Computed values

Within rev-vdW-DF2, SiH3Cl adsorbed on the clean C54 TiSi2(001) surface (molecular adsorbate, areal density 0.64 nm⁻²) (remark: the thin slab distorts; the surface is metastable, as it has a lower form; at best metastable, as a reacted form is lower in r2SCAN+rVV10) is found to have a shortest Si_ads–Ti_surf bond distance of 2.61 Å.